* hydroxylated monoclinic HfO2(-111), with 2.3 terminal OH and 2.3 bridging OH per nm², surface O atom (bonded to 2 Hf, and to In of the adsorbate; 0.7 Å below the adsorbate-free surface's top heavy atom) beside the adsorbed product of the step O-H* + InMe3 → O-InMe2* + CH4, coverage 0.76 per nm²: HSE06 ΔSCF on r2SCAN+rVV10 geometries (remark: its lab check passed, but had no case like this; the product may have lower forms) core-level O 1s binding energy (from the vacuum level of the adsorbate-free surface, calibrated to one measured line) 534.84 eV, core-level O 1s binding-energy shift (relative to the substrate's own line) -0.36 eV
* TiO2(001) (anatase, hydroxylated, terminal OH at 4.7 nm⁻²), surface O atom (bonded to Ti; accepting an H bond from N, accepting an H bond from O; 0.2 Å below the adsorbate-free surface's top heavy atom) beside the adsorbed product of the step (O)2Ti(NMe2)2* + H2O → (O)2Ti(NMe2)(OH)* + HNMe2 (earlier: Ti(NMe2)4 binds at O-H and loses NMe2 as HNMe2, then the grafted group loses NMe2 as HNMe2 to another O-H), at a coverage of 0.78/nm²: PBEsol ΔSCF on r2SCAN+rVV10 geometries (remark: its lab check passed, but had no case like this; the real surface's full reconstruction is left out; one NMe2 had taken a further hydrogen beforehand, which the equation doesn't show; the product may have lower forms) core-level O 1s binding energy (from the vacuum level of the adsorbate-free surface, calibrated to one measured line) 535.20 eV, core-level O 1s binding-energy shift (relative to the substrate's own line) -0.49 eV
* monoclinic HfO2(001) sandwiched between Ti3AlC(001) electrodes, O atom (bonded to 3 Hf at 2.06 to 2.36 Å and 1 Ti at 2.26 Å; 3.9 Å from the defect's centre; 3.1 Å into the monoclinic HfO2(001) from the electrode's outer plane) at Cl on C's site (0.8 Å into the electrode from the electrode's outer plane) in a stack: PBEsol ΔSCF on r2SCAN geometries (remark: atoms' shifts narrowly missed their lab check; one small model of the interface; includes a wider rearrangement of the stack; the stack's own moments are left out; the oxide's binding energies are probably too high) core-level O 1s binding energy (from the Fermi level, calibrated to one measured line) 531.64 eV
* hydroxylated β-Ga2O3(010), with 5.8 terminal OH and 5.8 bridging OH per nm², O atom (in C4H10GaO3; bonded to C and O) of the adsorbed product of the step O-GaEt2* + O3 → O-GaEt(CH2CH2-OOOH)* (earlier: GaEt3 binds at O-H and loses Et as C2H6), coverage 0.73 per nm²: r2SCAN ΔSCF on r2SCAN+rVV10 geometries (remark: its lab check passed, but had no case like this; the product may have lower forms; less sure, as electrons probably drifted into a level that the hole pulls down) core-level O 1s binding energy (from the vacuum level of the adsorbate-free surface, calibrated to one measured line) 538.56 eV, core-level O 1s binding-energy shift (relative to the substrate's own line) 2.82 eV, final-state (screening) part of the O 1s shift (relative to the substrate's own line) 0.41 eV